{"compound": "MgCo6Ga6", "space_group": "P6/mmm", "method": "SevenNet-l3i5 (machine-learned potential)", "remark": "without LO-TO splitting", "highest-frequency Γ mode without LO–TO splitting [1/cm]": 309}